DFT results

Q: What does r2SCAN+rVV10 give for polar orthorhombic (Pca21) ZrO2 with La on 6.25% of the cation sites and compensating vacancies on 1.56% of the O sites ((111) film at 0% biaxial strain, one quasi-random Zr30La2O63 cell, uniform polarization reversal through the tetragonal structure)?
A: The V/N_cation at the transition state is 34.63 Å³ and the calculated band gap (at the transition state) is 3.85 eV.

Q: What does HSE06 give for Ti_i in ordered Ga0.75Al0.25P (space group No. 215) (an ordered alloy, with the pure elements as reservoirs) (remark: a lower state may be missing; a hybrid suits this metal reservoir poorly; not checked against measurements)?
A: The formation energy (E_F = E_g/2) is 1.43 eV, the stable charge state q at midgap E_F is 1 e, the defect formation energy at the valence band maximum (q = +3) is -0.65 eV, the defect formation energy at the valence band maximum (q = +2) is -0.50 eV, the defect formation energy at the valence band maximum (q = +1) is 0.28 eV and the defect formation energy at the valence band maximum (q = 0) is 2.39 eV.

Q: What does PBEsol give for Co_5 cluster on β-Si3N4(10-10) with 4.5 NH2 and 4.5 NH groups per nm² (lowest form found, unreacted with the surface) (remark: the same calculation in r2SCAN+rVV10 missed its lab check; may include a change of the surface itself; rests on an intact structure that is metastable against reacting with the surface)?
A: The energy gain per atom on clustering of isolated adatoms (positive if clustering is favorable) is 2.29 eV.

Task: estimate the r2SCAN+rVV10 result for the band of the rock of SiH2 bonded to two O (mixed with the skeletal bend at SiH2 bonded to two O; one mode per cell) at the reacting site after the step O-H* + O-SiH3* → (O)2SiH2* + H2 (earlier: SiH3(NiPr2) binds at O-H and loses NiPr2 as HNiPr2) on amorphous InGaZnO4 with 6.9 OH/nm² (1.2 nm² cell) (remark: such values missed their lab check in r2SCAN+rVV10; one small patch, and a learned potential made the glass; the product may have lower forms).
Answer: harmonic normal-mode frequency 692 cm⁻¹

Q: What does r2SCAN give for a Si dangling bond (backed by three Si, a centre of the Pb family) near the interface of SiO2 on (001)-oriented Si (0.9 Å into the Si from interface 1, total charge 0, reaction: Si• + H2 → Si-H + H) (remark: one path at one site in one model; the released atom ends up bonded, not free; the products have a lower arrangement; the same calculation in HSE06 missed its lab check)?
A: The ΔE_FS vs. DB⁰ + H2(g) is 0.27 eV.

Q: What does RPBE//rev-vdW-DF2 give for the reaction tmm* → CH2C(CH)CH2* + H* on Al/Ru-terminated RuAl(110) (tmm: trimethylenemethane)?
A: The E_a from the adsorbed reactant is 0.62 eV.

Task: estimate the ωB97X-D3(BJ) result for the reactant-side complex of the gas-phase abstraction Ta(N(CH3)2)5 + OH = Ta(CH3NCH2)(N(CH3)2)4 + H2O (doublet).
Answer: d(C–H) for the bond broken by the reaction 1.10 angstrom, MBO of the C–H bond that breaks in the reaction 0.94, separation of the oxygen and hydrogen atoms between which the reaction forms a bond 2.24 angstrom and O–H Mayer BO (bond made in the reaction) 0.00

Task: estimate the HSE06 on r2SCAN geometries result for an O atom (bonded to 1 In and 2 Ga; 2.54 Å from the defect) at interstitial H (charge -1; as H on metal; nearest metals Ga at 1.6 Å, Ga at 2.7 Å, Ga at 2.9 Å, Zn at 3.2 Å and Zn at 3.4 Å) in amorphous multicomponent oxide with In, Ga and Zn cations in a mole ratio of 1:2:1 (remark: such values missed their lab check; a learned potential made the glass; usually not the lowest form at this charge).
Answer: nuclear quadrupole coupling constant C_Q of ¹⁷O 5.43 MHz

Q: What does r2SCAN molecular dynamics give for one impact of a neutral 50 eV Ar atom on Si(100)-(2×1), with one F on each dimer atom (incident at 55° from the normal, on a line that passes 1.84 Å from F 1.5 Å above the top and 1.23 Å from F 1.5 Å above the top, slab at 0 K, depths below the host's highest atom, negative above it) (remark: one trajectory, not a mean)?
A: The potential energy gained by the system at time 26.2 fs is 1.31 eV, the potential energy gained by the system at time 30.5 fs is 2.73 eV, the potential energy gained by the system at time 42.4 fs is 12.17 eV, the potential energy gained by the system at time 53.2 fs is 11.03 eV, the potential energy gained by the system at time 107.4 fs is 24.67 eV and the potential energy gained by the system at time 257 fs is 27.27 eV.

Task: estimate the r2SCAN + Landauer transport result for Mg at the (21-31) twin boundary in hcp Ru (substituting for Ru, 3.21 solute atoms per nm²) (remark: this method missed its lab check on pure metals' clean boundaries; the solute changed the boundary's structure; may not be converged).
Answer: excess specific resistance relative to the clean boundary 0.199 fΩ m², resistance-area product 0.966 fΩ m², average electron reflection coefficient 59.4 % and Landauer conductance divided by cross-sectional area 0.6149 ×10¹⁵ S/m²

Q: What does PBEsol give for Ti_i in cubic boron nitride (neutral) (remark: from a small supercell, whose images affect the defect strongly)?
A: The Ti self-force constant along the softest principal axis is 43.3 eV/Å², the Ti self-force constant in the principal direction of intermediate stiffness is 43.3 eV/Å² and the largest eigenvalue of the on-site force-constant matrix of Ti is 86.5 eV/Å².

Q: What does RPBE on r2SCAN geometries give for Na diffusion by exchange with a vacancy in Nb4N3 (space group No. 139) (on Nb's site, paired with a vacancy of Nb) (remark: the same calculation in r2SCAN missed its lab check)?
A: The extrinsic diffusion activation energy (fixed vacancy concentration) is 3.38 eV.

Task: estimate the r2SCAN result for diamond-structure Si (Fd-3m) in which V replaces 0.781% of the atoms (N_V = 3.9×10²⁰ cm⁻³) (periodic array of neutral dopants, at the undoped r2SCAN lattice, no spin-orbit coupling) (remark: not checked against measurements; its carriers are neither clearly free nor bound).
Answer: mean position of the minority-spin V d resonance in the conduction band with respect to the valence band top 2.17 eV, bottom of the V d level in the conduction band in the minority-spin channel, referenced to the valence band maximum 1.60 eV, top of the minority-spin V d level in the conduction band above the valence band edge 2.76 eV, occupancy f of the V-d level in the CB (minority spin) 0.0 % and share on V of the minority-spin V d level in the conduction band 33 %

Q: What does r2SCAN+rVV10 give for the band of the Si-O stretch of OH bonded to In and Si (mixed with the motion of the slab's own bonds; one mode per cell) at the reacting site before the step In-O-H* + HfCl4 → In-O-HfCl3* + HCl (earlier: InMe3 binds at O-H and loses Me as CH4, then H2O replaces the grafted group's Me with OH, releasing CH4 (twice)) on hydroxylated (101) face of α-cristobalite SiO2 with 4.9 OH nm⁻² present as single silanols (1.6 nm² cell) (remark: not checked against measurements)?
A: The surface-normal component of the infrared intensity per cell is 8.1 km/mol.

Q: What does RPBE give for V_Ta-mediated Ti_Ta diffusion in Ta (elemental tantalum) (space group No. 229) (path: the lowest for long-range travel) (remark: a rival form or path lies close; the same calculation in PBEsol missed its lab check)?
A: The minimum eigenvalue of ΔP_ij = P_ij(saddle) − ⟨P_ij(ground state)⟩, averaged over orientations, P being the elastic dipole tensor (positive for expansion) is -3.2 eV, the intermediate principal component of the activation elastic dipole, saddle point minus orientation-averaged ground state (positive if it expands the crystal) is 1.1 eV and the largest principal value of the saddle-point elastic dipole tensor relative to the orientationally averaged ground-state dipole tensor (positive for lattice expansion) is 1.7 eV.

Task: estimate the vdW-DF2 result for CO adsorbed at the bare WC(0001) surface terminated by W atoms (coverage 1.14 per nm², intact) (remark: the same calculation in r2SCAN+rVV10 missed its lab check).
Answer: ΔE_ads (negative means binding) -1.05 eV

Task: estimate the PBEsol on HSE06 geometries result for a nearest-neighbor B_Mg–V_Mg pair in MgO (magnesium monoxide) (charge 0, spin 1/2, about Cs symmetry, nucleus: Mg with 6 O at 2.03 to 2.14 Å, 2.14 Å from the atom with the most spin, mean of 2 alike, the lower in isotropic coupling's size of 2 such) (remark: HSE06, which gave the structure, may spread the hole too far; the isotropic part lacks core polarization).
Answer: ²⁵Mg Fermi contact term a_iso 1.61 MHz and anisotropic ²⁵Mg hyperfine coupling constant b (A∥ = a + 2b) -0.12 MHz

Q: What does transition-state theory with Eckart tunneling on ωB97M-V//ωB97X-D3(BJ) give for the gas-phase reaction of CuI with N2H4 giving the oxidative-addition product Cu(NH2)2I (remark: this method missed its lab check on rates; spin-contaminated; part of the path wasn't followed, so the barrier may be higher; may be far slower at low pressure; the pair may be trapped as a complex)?
A: The log10 P_rxn (per collision, T = 100 °C, high-pressure limit) is -9.3, the log10 P_rxn (per collision, T = 200 °C, high-pressure limit) is -8.3, the log10 P_rxn (per collision, T = 300 °C, high-pressure limit) is -7.5 and the log10 P_rxn (per collision, T = 400 °C, high-pressure limit) is -7.0.

Q: What does HSE06 give for a nearest-neighbor C_O–Ca_Al pair in α-aluminum(III) oxide (in its lowest form at each charge) (remark: its two charges lie on unlike sites or axes; not checked against measurements)?
A: The ε(1+/1-) − E_v is 3.91 eV, the pressure coefficient of the energy separation from the VBM up to the (+1/-1) level is -2 meV/GPa and the pressure coefficient of the energy separation from the (+1/-1) level up to the CBM is 53 meV/GPa.

Task: estimate the rev-vdW-DF2 result for the dissociation step O2(a) → 2 O(a) over Rh(211) with an acac surface density of 1.7 nm⁻² (1.78 nm² cell, acac: acetylacetonate) (remark: this method missed its lab check on clean surfaces' barriers; an adsorbed state may be short-lived).
Answer: E_a from the adsorbed reactant 0.18 eV

Q: What does r2SCAN give for Cd on Ga's site next to interstitial Li in wurtzite GaN (space group P63mc) (charge 0, atom: Cd with 4 N at 2.13 to 2.25 Å and 1 Li at 2.40 Å, part of the defect)?
A: The ground-state Bader charge of Cd is 0.95 e.

Q: What does r2SCAN+rVV10 give for a substrate-free Hf0.5Zr0.5O2 film 6 cation layers thick, cut parallel to the (111) plane of the monoclinic P21/c crystal (Hf and Zr in alternate planes, bare, doped with 1 La for Hf and 1 interstitial H per 49 Å² cell, dopants in the second cation layer) (remark: not checked against measurements)?
A: The average change in bond vectors upon doping, cation layer 1 counted from the surface near the dopants is 0.41 angstrom, the average change in bond vectors upon doping, cation layer 2 counted from the surface near the dopants is 0.35 angstrom, the average change in bond vectors upon doping, cation layer 3 counted from the surface near the dopants is 0.08 angstrom, the average change in bond vectors upon doping, cation layer 4 counted from the surface near the dopants is 0.03 angstrom, the average change in bond vectors upon doping, cation layer 5 counted from the surface near the dopants is 0.01 angstrom and the average change in bond vectors upon doping, cation layer 6 counted from the surface near the dopants is 0.00 angstrom.

Task: estimate the DD-RSH-CAM result for Sb_Al in ordered Ga0.25Al0.75P (space group No. 215) (an ordered alloy).
Answer: ε(2+/1+) − E_v 1.41 eV, E_c − ε(2+/1+) 1.05 eV, ε(1+/0) − E_v 1.81 eV and donor ionization energy (1+/0) 0.65 eV

Task: estimate the HISS + one-dimensional multiphonon theory with HSE06 coupling result for Mg on Ga's site next to a vacancy of Ga in β-Ga2O3 (space group C2/m) (on the Ga site with 4 O neighbours at a mean 1.84 Å and the Ga site with 6 O neighbours at a mean 2.00 Å, net spin 2 μB at charge -2 and 1 μB at charge -3, in a metastable form at charge -2) (remark: the pair isn't bound at some charges; an unsure charge correction; the host also self-traps holes; its two charges lie on unlike sites; from an extrapolated curve; other routes probably dominate; near or past the s-wave limit, so it only shows fast capture; such values missed their lab check badly, and real capture can be far faster).
Answer: hole capture cross-section σ_p at room temperature via direct multiphonon emission, defect charge q = -3 before capture 1.1e-14 cm²

Q: What does B2GP-PLYP-D3(BJ)//ωB97X-D3(BJ) give for the gas-phase dissociative electron attachment e⁻ + CrCp(CO)(NO) → Cr(CO)(NO)⁻ + Cp (remark: not checked against measurements; a ground state's spin is unsure)?
A: The thermochemical onset at 0 K is 2.68 eV.

Q: What does B3LYP-D4/C-PCM give for the transition state in the aqueous cleavage of the Ti-N bond of Ti(NH2)3-NHTi(NH2)3 (a cluster model of a nitrogen-rich nitride of Ti) by HCl (3 further explicit waters, etchant at 1 mol/L, its parts already together, direct path with no adduct; at this point: Ti-N breaks)?
A: The internuclear distance of the scissile Ti–N bond to the leaving group is 3.266 angstrom and the magnitude of the imaginary wavenumber is 118 cm⁻¹.

Q: What does PBEsol give for the band of the symmetric C-H stretch of CH3 bonded to Pt (one mode per cell) at the reacting site after the step Pt(MeCp)Me3 → Pt(MeCp)Me2* + Me* on clean Mo(110) surface (1.1 nm² cell) (remark: such values missed their lab check in r2SCAN+rVV10; other bonds also changed, which the equation doesn't show; the product may have lower forms)?
A: The harmonic normal-mode frequency is 2924 cm⁻¹.

Task: estimate the RPBE on r2SCAN geometries result for Si migration by the vacancy mechanism in NiAl (space group Pm-3m) (starting from Si on Ni's site and a vacancy of Ni, whose lowest pair has Si moved to Al's site) (remark: not checked against measurements; the host rearranges differently round the pair and the lone vacancy).
Answer: impurity–vacancy binding energy (positive if attractive) 0.13 eV

Task: estimate the optB86b-vdW on r2SCAN geometries result for Hf dissolved in Re (rhenium) (space group No. 194) (remark: the same calculation in r2SCAN missed its lab check on differences between solutes).
Answer: equilibrium E_a for diffusion via vacancies, from the ground-state site 4.54 eV

Task: estimate the LDA result for MoSSe bilayer sliding from AbA BcB to AbA CaC stacking, lower layer Se-Mo-S and upper layer S-Mo-Se from the bottom (at +2% biaxial strain, sites lettered from the bottom, anions in capitals) (remark: not checked against measurements).
Answer: 2D stiffness coefficient C11 of a single layer 116.5 N/m and 2D stiffness coefficient C12 of a single layer 26.4 N/m

Task: estimate the r2SCAN result for an O atom (bonded to 1 In and 3 Ga; 3.99 Å from the defect) at interstitial H (charge -1; as a hydroxyl; nearest metals Zn at 2.4 Å, Ga at 2.5 Å, Zn at 2.6 Å, Ga at 2.6 Å and In at 3.1 Å) in amorphous multicomponent oxide with In, Ga and Zn cations in a mole ratio of 1:4:1 (remark: such values missed their lab check; a learned potential made the glass; metals trap two of the electrons, and in HSE06 such forms are almost never as stable as charge +1; includes a lasting rearrangement of the glass).
Answer: nuclear quadrupole coupling constant C_Q of ¹⁷O -2.30 MHz and quadrupolar asymmetry 0.51

Task: estimate the r2SCAN+rVV10 result for a surface Hf atom (bonded to 5 O, and to 2 O of the adsorbate; 1.3 Å below the adsorbate-free surface's top heavy atom) beside reacted CO2 (turned into CH2NO2 (with NH2 from the slab, on Hf)) on aminated monoclinic HfO2(001), with 3.8 bridging NH2 and 3.8 bridging OH per nm² (coverage 0.95 per nm²) (remark: the surface is metastable, as it has a lower form; other products may be lower).
Answer: shortest Hf–O bond length 1.99 angstrom, length of the longest hafnium–oxygen bond 2.21 angstrom, shortest Hf(surface)–O(adsorbate) bond length 2.20 angstrom and d_max(Hf–O_ads) 2.42 angstrom